compound  space group  functional  remark  result
InCdNO  Pmc21  SevenNet-l3i5 (machine-learned potential)  without LO-TO splitting  highest Γ-point phonon frequency 562 cm^-1
SeAt  P-1  LDA  doubtful: it relaxed to a cell whose proportions differ from the given one's by over 8%  volume per atom 39.5 A^3/atom